Calculated properties

With DFT (r2SCAN), we obtain for a (100) slab of Ti3PdAl2 (thickness ≈ 10 Å, indexed as {110} in the underlying tetragonal cell, Ga substituted for the outermost Al) (remark: doubtful) a density of states within about 0.2 eV of the Fermi level of 0.692 states/eV per atom, a spin polarisation near the Fermi level of 11.70 % and a largest spin moment on one atom of 1.121 μB.
Calculations on silver substituting for magnesium in Ba2MgAu3Zn4 [P-4m2, no. 115] (1 of 4 replaced) with DFT (r2SCAN) yield a substitution energy of 0.00 eV.